Calculated properties

amorphous InGaZnO4 with 6.9×10¹⁴ OH/cm², bis(ethylcyclopentadienyl)ruthenium adsorbed on a full inhibitor layer of (dimethylamino)trimethylsilane (bound by SiMe3(NMe2) + H* → SiC3H9* + C2H7N; 3.4 per nm²), less one molecule per cell,, 10 Pa gas pressure, 1.16 nm² cell by transition-state theory on r2SCAN+rVV10 (remark: not checked against measurements; one patch of a glass that a learned potential made; the slab has a lower form; with estimated vibrations) => log10 of the equilibrium fractional coverage by the intact molecule, ignoring reactions (250 °C) -8.1
gas-phase reaction Al(CH3)Br2 → Al(CH3)Br + Br by r2SCAN-D4//PBE0-D3(BJ) (remark: not checked against measurements) => reaction enthalpy at 298 K 417.4 kJ/mol
Ca3Au4 in R-3, r2SCAN lattice parameters and atomic positions by PBEsol + Boltzmann transport with a constant mean free path (remark: the same calculation in r2SCAN missed its lab check) => ordinary weak-field Hall coefficient at 295 K (negative if electron-like) (field along a) -1.91 ×10⁻¹⁰ m³/C, ordinary weak-field Hall coefficient at 295 K (negative if electron-like) (field along c) -4.55 ×10⁻¹⁰ m³/C, ordinary weak-field Hall coefficient at 295 K (negative if electron-like) (averaged over directions) -2.79 ×10⁻¹⁰ m³/C
Au on Se's site in free-standing monolayer InSe by dielectric-dependent range-separated hybrid r2SCAN (remark: such values missed their lab check) => transition level above valence band (0/-1) 2.58 eV, transition level below conduction band (0/-1) 0.60 eV, transition level relative to the vacuum level (0/-1) -4.37 eV
O adlayer on the mixed Al/Co-terminated CoAl(110) surface, surface cell area 0.91 nm² by rev-vdW-DF2 (remark: not checked against measurements; the surface itself rearranges; at best metastable in rev-vdW-DF2; lies above a mixture of thinner and denser layers in rev-vdW-DF2) => mean formation energy per adsorbate (14.3 per nm², against O2(g)) -3.18 eV
SrAg2Si2 in I4/mmm by RPBE + Boltzmann transport (remark: the same calculation in r2SCAN missed its lab check) => phonon-limited resistivity at 373 K (along a) 17.8 μΩ cm, phonon-limited resistivity at 373 K (along c) 10.6 μΩ cm, phonon-limited resistivity at 373 K (averaged over directions) 14.5 μΩ cm
gas-phase reaction WO2Et2 → WO2Et + Et by CCSD(T)//PBE0-D3(BJ) => bond dissociation enthalpy at 298 K 309.9 kJ/mol
Si(111), with one H on each top Si atom, reaction Si-H* + InMe3 → Si-InMe2* + CH4 (ligand exchange on a hydrogen-ended surface), 1.15 nm² cell by rev-vdW-DF2//r2SCAN+rVV10 (remark: not checked against measurements) => adsorption energy before reaction (negative if bound) -0.43 eV, reaction energy (from the separated reactants to the separated products) -1.23 eV, reaction energy (from the separated reactants to the adsorbed products, before desorption) -1.38 eV, desorption energy of the gaseous product 0.15 eV
NH3 on Ni/Si-terminated NiSi(111) by detailed balance with unit sticking on RPBE//rev-vdW-DF2 (remark: the same calculation in rev-vdW-DF2 missed its lab check on binding energies) => log10 of the desorption rate constant in s⁻¹ (200 °C) 8.9, log10 of the desorption rate constant in s⁻¹ (300 °C) 10.0, log10 of the desorption rate constant in s⁻¹ (400 °C) 10.8
transition state of hydrogen in-diffusion at the aluminum-terminated RuAl(100) surface, θ_H = 1.4 atoms/nm², between the lowest energy minima in the depth ranges 0–2.15 Å and 2.15–4.3 Å by rev-vdW-DF2 => largest displacement of a host atom 0.21 Å, strain energy of the host lattice 0.32 eV
BH2OC(CH3)(CHC(CH3)(O)) on Ru(0001) by optB88-vdW//rev-vdW-DF2 (remark: the same calculation in rev-vdW-DF2 missed its lab check on binding energies) => harmonic free energy of adsorption at 10 Pa (200 °C) -1.11 eV, harmonic free energy of adsorption at 10 Pa (300 °C) -0.79 eV, harmonic free energy of adsorption at 10 Pa (400 °C) -0.48 eV
the aqueous cleavage of the Si-N bond of Si(NHSiH3)2F-NHSiH3 (a cluster model of silicon nitride) by water (helped by HF), 3 further explicit waters, etchant at 1 mol/L, associative path by LC-ωPBE-D3(BJ)/SMD//B3LYP-D4 (remark: this method missed its lab check; ωB97M-V's Si-N barriers are far below those from measured etch rates) => Gibbs energy barrier at 25 °C (largest rise from the reactants or any minimum reached first, even off the path) 58.2 kJ/mol, log10 of the Eyring rate per bond in s⁻¹ (25 °C, 1 mol/L of etchant) 2.6
c-boron nitride, Be_{B} by r2SCAN with HSE06 band edges + a polaron self-interaction correction (remark: may be too deep; the host's gap may be too narrow; this method missed its lab check) => transition level above valence band (0/-1) 0.62 eV, transition level below conduction band (0/-1) 5.17 eV; vs lab value: BN (zinc blende, F-43m): defect level above the valence band 0.3 eV (for Be, acceptor, activation energy, electrical measurements)
β-Si3N4(0001) with 6.0 NH2/nm² and 6.0 NH/nm², band of the C-H stretch of CH3 bonded to N (the lower in wavenumber of 2 such; 2 modes per cell) at the reacting site after the step N-H* + SiMe2(NMe2)2 → N-SiMe2(NMe2)* + HNMe2, cell area 1.5 nm² by DFT (PBEsol) (remark: such values missed their lab check in r2SCAN+rVV10; the product may have lower forms) => harmonic wavenumber (intensity-weighted mean) 2855 cm-1
first intermediate in the aqueous cleavage of the Si-N bond of Si(NH2)2-NH in the ring Si(NH2)2NH(SiH2NH)2 (a cluster model of silicon nitride) by HF2⁻, 3 further explicit waters, etchant at 1 mol/L, associative path; at this point: adduct by B3LYP-D4/C-PCM => Si-N distance (bond to the leaving group) 1.753 Å, Si-F distance (new bond) 1.728 Å, angle between the new bond and the bond to the leaving group 92 degrees
Mo(CH3NCH2) adsorbed on Mo(111) by rev-vdW-DF2 => net Bader charge on the adsorbate -0.74 e, work function change on adsorption (one adsorbate per 1.2 nm²) -0.30 eV, highest harmonic wavenumber of the adsorbate 2986 cm-1